First-principles data

According to optB86b-vdW on r²SCAN geometries, Nb migration by the vacancy mechanism in RuSi in Pm-3m (on Ru's site, paired with a vacancy of Ru) (remark: the same calculation in r2SCAN missed its lab check; may not be converged with the cell's size; an upper bound) has an activation energy of diffusion at a fixed vacancy concentration of 3.23 eV.
According to PBEsol ΔSCF on r²SCAN+rVV10 geometries, a surface O atom (bonded to Ti, and to Si of the adsorbate; accepting an H bond from O; 0.1 Å above the adsorbate-free surface's top heavy atom) beside the adsorbed product of the step O-H* + SiCl4 → O-SiCl3* + HCl on hydroxylated anatase TiO2(001) surface (4.7 terminal OH/nm²) (θ = 0.78 nm⁻²) (remark: its lab check passed, but had no case like this; the real surface's full reconstruction is left out; the product may have lower forms) has an O 1s binding energy (referenced to the vacuum level of the adsorbate-free surface, calibrated to one measured line) of 536.91 eV and an O 1s BE shift from the substrate signal of 1.22 eV.
According to r²SCAN+rVV10//rev-vdW-DF2, H2 dissociation (H2* → 2 H*) on Ru(0001) with 2.9 preadsorbed PF3 per nm² (cell cross-section 1.02 nm^2) (remark: not checked against measurements) has a reaction energy for separately adsorbed reactants and products of -0.64 eV.
According to harmonic transition-state theory on r²SCAN+rVV10//rev-vdW-DF2, loss of one H atom from adsorbed HCO to the surface, forming CO* and H*, on Si-terminated Mo5Si3(110) (remark: the same calculation in rev-vdW-DF2 missed its lab check on barriers) has a log₁₀ of the forward rate constant kf (s⁻¹) at 200 °C of 5.9, a log₁₀ of the forward rate constant kf (s⁻¹) at 300 °C of 7.2, a log₁₀ of the forward rate constant kf (s⁻¹) at 400 °C of 8.1 and a 300 °C reverse rate constant per site at unit coverages, log10(k/s⁻¹) of -0.3.
According to DFT-r2SCAN, O trapped at a vacancy of Ta in Si2Ta in P6222 (O coordinated by 3 Si) has a partial charge on oxygen from Bader analysis of -1.73 e and a Bader atomic volume of oxygen of 11.4 Å^3.
At the r²SCAN+rVV10 level, the etch step NF3(g) → F (on 2 Zr) + NF2 (near the surface, with no covalent bond to it) (NF3 breaking its N-F bond) on clean (001) facet of m-ZrO2 (1.07 nm^2 surface supercell) (remark: not checked against measurements; the surface is metastable, as it has a lower form) shows an intrinsic activation energy (relative to the adsorbed reactant) of 0.15 eV, a transition-state energy vs. reactants at infinite separation of -0.33 eV, a reverse reaction barrier of 0.83 eV and an effective activation energy Ea,eff (largest uphill climb from any state to a later one) of 0.15 eV.
According to DFT-r2SCAN, Sc-doped Σ9 (221)[1-10] symmetric tilt grain boundary in bcc Mo (A = 0.89 nm² per solute) (remark: this method missed its lab check) has a lowest segregation energy, referenced to a substitutional site in bulk Mo (negative values favour segregation) of -1.34 eV.
According to r²SCAN+rVV10, a free-standing (011) film of 8 cation layers cut from antipolar orthorhombic (Pbca) HfO2 (indexed on a 10.0 × 5.2 × 5.0 Å cell, with 6 H2O taken up on each face per 72 Å² cell) (remark: not checked against measurements) has a layer-averaged cation Bader charge (cation layer 1 from the surface, mean of top and bottom) of 2.66 e, a layer-averaged cation Bader charge (cation layer 2 from the surface, mean of top and bottom) of 2.66 e, a layer-averaged cation Bader charge (cation layer 3 from the surface, mean of top and bottom) of 2.66 e and a layer-averaged cation Bader charge (cation layer 4 from the surface, mean of top and bottom) of 2.66 e.